Computed values

Formula, Space group, Case, Functional, Remark, Result
reaction Mo((CH3)3CN)2(N(CH3)2)2* → Mo(CH3C(CH2)(CH3)N)((CH3)3CN)(N(CH3)2)2* + H* on Mo(110) precovered with 3.4 C2H5 per nm², -, surface cell area 1.75 nm², r²SCAN+rVV10//rev-vdW-DF2, "the same calculation in rev-vdW-DF2 missed its lab check on clean surfaces' barriers; the layer rearranges into a higher form than its reference, and a lower one may exist", "Ea from the adsorbed reactant 0.75 eV; apparent activation barrier, referenced to the gas-phase reactant -2.10 eV; change in transition-state energy from the clean surface, with both energies relative to the gas 2.38 eV"
bare TiN(100) versus amorphous Al₂O₃ with 7.2 OH per nm², -, "initial uptake of bis(cyclopentadienyl)dihydridomolybdenum after the inhibitor aniline (100 Pa; a full layer wherever it stays), precursor pressure of 10 Pa", transition-state theory on r²SCAN+rVV10 (no better than guessing on published processes), "this method missed its lab check on sticking probabilities; first steps on ideal surfaces, not a film's selectivity; one patch of a glass that a learned potential made; the slab has a lower form; this approach missed its lab check on selectivity; uptake on TiN(100) is rough", "log₁₀ of the uptake selectivity ratio, TiN(100) over Al₂O₃, at 150 °C -40.6"
unpassivated (111)-oriented CoSi₂ with a terminal Si-Co-Si trilayer, -, "reaction BuSH → SBu* + H* (by S-H scission; BuSH = butanethiol), 1.10 nm² supercell", RPBE//r²SCAN+rVV10, r2SCAN+rVV10 missed its lab check on barriers, ΔE‡ (from the adsorbed state) 0.50 eV; ΔETS (vs. separated reactants) 0.35 eV
HCl on bare TiN(111) (Ti termination), -, "coverage 1.08 per nm², reacted: split into Cl (on Ti) and H (on Ti), 1 Cl-H bond opened", RPBE, the same calculation in r2SCAN+rVV10 missed its lab check; the slab's magnetism is unchecked; other products may be lower, reactive adsorption energy from the gas (negative if exothermic) -3.69 eV
wurtzite GaN with Zn on 4.17% of the cation sites and Zr on 4.17% of the cation sites, -, "stress-free, one quasi-random Ga44Zn2Zr2N48 cell, single domain", r²SCAN, not checked against measurements, "e33 0.85 C/m2; e31 -0.42 C/m2; e15 -0.28 C/m2; e31,f piezoelectric coefficient of a substrate-clamped film -0.65 C/m2"
otherwise hydrogen-terminated Si(001) 2x1 surface, -, "reaction Si3H8(g) → Si2H5* + SiH3* (dissociative adsorption; Si2H5 goes to the Ge atom and SiH3 to the Si atom) at the two atoms of one dimer (bare Si and bare Ge), 2.36 nm² surface cell", r²SCAN+rVV10, this method missed its lab check on barriers, "transition-state energy relative to the adsorbed state 0.39 eV; relative energy of the transition state (zero = separated reactants) -0.22 eV; reverse activation energy 2.30 eV; maximum uphill energy along the reaction pathway, from any state to any later one 0.39 eV"
SiO₂/Si₃N₄ stack, -, "Si dangling bond (backed by two N and one O) (charge 0; spin moment 1 μB; 0.7 Å into the amorphous Si3N4 from the interface; nearest its centre are Si at 0.0 Å, O at 1.6 Å and N at 1.7 Å) in a stack", PBEsol on HSE06 geometries, atoms' shifts narrowly missed their lab check; one small model of the interface, defect-induced initial-state Si 2p CLS of a single atom at 0.0 Å from the centre of the defect 0.22 eV; defect-induced initial-state O 1s CLS of a single atom at 1.6 Å from the centre of the defect 0.07 eV; defect-induced initial-state N 1s CLS of a single atom at 1.7 Å from the centre of the defect 0.08 eV; defect-induced initial-state N 1s CLS of a single atom at 1.8 Å from the centre of the defect 0.09 eV; defect-induced initial-state Si 2p CLS of a single atom at 2.4 Å from the centre of the defect 0.01 eV; defect-induced initial-state Si 2p CLS of a single atom at 2.8 Å from the centre of the defect -0.02 eV
gallium antimonide, "F4̄3m, cubic", "Cd solute atom at an Ga lattice site, coherent TB on (111),, rotation twin, q = -1", r²SCAN, -, Bader charge of Cd at the site nearest the fault plane 0.30 e; nearest-neighbour distance of Cd at the site closest to the fault plane 2.754 Å; Bader charge on Cd in the bulk-like region far from the fault 0.29 e; nearest-neighbor distance of Cd far from the fault 2.751 Å
the gas-phase reaction V(OH)4 → V(OH)3 + OH, -, -, a collision-limit estimate on r²SCAN-D4//PBE0-D3(BJ), not checked against measurements, upper limit of log10 k∞ (k∞ in s⁻¹) at 200 °C -25.8; upper limit of log10 k∞ (k∞ in s⁻¹) at 300 °C -18.0; upper limit of log10 k∞ (k∞ in s⁻¹) at 400 °C -12.5
"Si(100) (bare, buckled dimers, p(2×2)) vs. HfO₂ (amorphous, 6.7 OH nm⁻²)", -, "initial uptake of (tert-butyl)phosphine with no inhibitor, precursor pressure of 10 Pa", transition-state theory on rev-vdW-DF2//r²SCAN+rVV10 (no better than guessing on published processes), "this method missed its lab check on sticking probabilities; first steps on ideal surfaces, not a film's selectivity; one patch of a glass that a learned potential made; the limits are for a further step that takes 1 s or no time; this approach missed its lab check on selectivity; uptake on bare Si may be too low", "lower-bound log10 uptake selectivity (rate on bare Si over rate on HfO₂) at 400 °C 3.2; lower-bound log10 uptake selectivity (rate on bare Si over rate on HfO₂) at 500 °C 2.4; lower-bound log10 uptake selectivity (rate on bare Si over rate on HfO₂) at 600 °C 2.1; upper limit of the log10 uptake rate ratio, bare Si vs. HfO₂, at 400 °C 15.1; upper limit of the log10 uptake rate ratio, bare Si vs. HfO₂, at 500 °C 13.8; upper limit of the log10 uptake rate ratio, bare Si vs. HfO₂, at 600 °C 12.8"
"amorphous-phase InGaZnO₄ with a clean, unfunctionalized surface", -, "etch step CH2F2(g) → CH2F (on 1 O) + F (on 2 Zn) (CH2F2 breaking its C-F bond), 1.16 nm² surface cell", RPBE//r²SCAN+rVV10, not checked against measurements; one patch of a glass that a learned potential made, intrinsic activation barrier (referenced to the adsorbed reactants) 1.35 eV; transition state energy ETS referenced to the free reactants 1.23 eV; reverse activation energy 2.29 eV
"dehydrated amorphous SiO₂ with strained, exposed Si sites and 1.4 free OH/nm²", -, "Cl atom (bonded to Al; one of 3 alike) of intact adsorbed AlCl3, adsorbate coverage of 0.69 per nm²", HSE06 ΔSCF on r²SCAN+rVV10 geometries, "not checked against measurements; one small patch, and a learned potential made the glass; the surface is metastable, as it has a lower form; at best metastable, as a reacted form is lower", Cl 2p3/2 core-level shift (CLS) from the line of Cl bound to Al in gas-phase AlCl₃ -1.91 eV
bare tungsten(110), -, "reaction CH3SO3* → CH3* + SO2* + O* at a full inhibitor layer of methanesulfonic acid (bound by MeSO3H → CH3SO3* + ½ H2; 6.1 per nm²), 1.48 nm² supercell", r²SCAN+rVV10, this method missed its lab check on layers' densities and losses; other bonds change too; the products may lie far above their lowest places, reaction energy to the adsorbed products 1.05 eV
the reaction OH* → H* + O* on Si-terminated tetragonal MoSi2(112) precovered with 12.1 O per nm², -, 1.24 nm² cell, optB88-vdW//rev-vdW-DF2, "the same calculation in rev-vdW-DF2 missed its lab check on clean surfaces' barriers; the surface itself rearranges; the layer rearranges into a higher form than its reference, and a lower one may exist; the layer has a lower arrangement that the search missed; the barrier may be too high, as the path starts above the reactants' lowest state; may include a further rebuilding of the surface", "Ea from the adsorbed reactant 2.13 eV; Ea,rev (from separately adsorbed products) 1.20 eV"
Mg at the (112̄1)[11̄00] symmetric tilt grain boundary of hcp Ru, -, Γ = 1/0.84 atoms/nm², RPBE, only its sign in r2SCAN was checked against measurements, "Rice-Wang change in work of separation per solute atom, solute at its most stable site on either fracture surface (negative if embrittling) -1.53 eV"
gaseous ZnMe, -, name: methylzinc, binary-encounter-Bethe (BEB) theory on Hartree-Fock orbitals with an ωB97M-V threshold, not checked against measurements, electron collisional ionisation rate coefficient in a Maxwellian plasma with kT_e = 2 eV 6e-16 m³/s; electron collisional ionisation rate coefficient in a Maxwellian plasma with kT_e = 3 eV 3.1e-15 m³/s; electron collisional ionisation rate coefficient in a Maxwellian plasma with kT_e = 5 eV 1.4e-14 m³/s; electron collisional ionisation rate coefficient in a Maxwellian plasma with kT_e = 10 eV 5.5e-14 m³/s
Σ3 [11̄0] asymmetric tilt grain boundary with (110)/(114) boundary planes in fcc Au, -, -, r²SCAN, not checked against measurements, W_sep 1.85 J/m^2
oxygen vacancy in amorphous In–Ga–Zn–O (In:Ga:Zn = 1:4:1), -, "sample mean, EF at the conduction-band edge, referenced to ½O₂", HSE, a learned potential made the glass; not checked against measurements, "formation energy of the most stable site plus percolation barrier for migration, charge +2 4.34 eV"
amorphous In-Zn-O with In:Zn = 5:1, -, "In atom (bonded to 4 O at 2.02 to 2.11 Å), quenched sample no. 1, free of defects", LAK on r²SCAN geometries, "such values missed their lab check, which had only other elements; a learned potential made the glass; the sign means little, as η is near 1", QCC C_Q for In-115 -153 MHz
a single Ru adatom on monolayer 1T-SnS2, -, -, r²SCAN+rVV10, this method missed its lab check on barriers; functionals disagree on its spin, Ea for hopping along the fast-diffusion direction 2.278 eV
amorphous In-Ga-O with In:Ga = 3:1, -, "O atom (bonded to 4 In; 3.91 Å from the defect) at interstitial H (charge -1; as a hydroxyl; nearest metals Ga at 2.5 Å, Ga at 2.5 Å, In at 2.5 Å, In at 2.6 Å and In at 2.7 Å)", LAK on r²SCAN geometries, "such values missed their lab check; a learned potential made the glass; metals trap two of the electrons, and in HSE06 such forms are almost never as stable as charge +1", C_Q(¹⁷O) -1.65 MHz
CHNC(CH₃)NC + O → CNC(CH₃)NC + OH reaction with all species adsorbed on Co(0001), -, -, rev-vdW-DF2, this method missed its lab check, activation energy relative to the separately adsorbed reactants 1.07 eV
sandwich of non-crystalline Al₂O₃ between molybdenum (110) slabs enriched in oxygen by 6.2 atoms per nm², -, O atom (bonded to 2 Al at 1.73 to 1.84 Å and 1 Mg at 1.93 Å; bonded to the added Mg; 3.8 Å into the amorphous Al2O3 from the electrode's outer plane) at Mg on Al's site (2.5 Å into the amorphous Al2O3 from the electrode's outer plane) in a stack, LAK ΔSCF on r²SCAN geometries, "atoms' shifts narrowly missed their lab check; one small model of the interface; the stack has a lower, rebuilt form; the oxide's binding energies are probably too high", O 1s core-level binding energy referenced to EF and calibrated against one experimental peak 530.88 eV
Pd₅InP, "P4/mmm, tetragonal", structure optimized with r2SCAN, r²SCAN + SOC + Boltzmann transport with a constant mean free path, not checked against measurements, transverse orbital magnetoresistance Δρ/ρ at Bλ = 100 T nm (averaged over three axes) 1.0 %; transverse orbital magnetoresistance Δρ/ρ at Bλ = 1000 T nm (averaged over three axes) 39 %; three-axis-averaged longitudinal orbital magnetoresistance at Bλ = 100 T·nm 0.24 %; three-axis-averaged longitudinal orbital magnetoresistance at Bλ = 1000 T·nm 9.6 %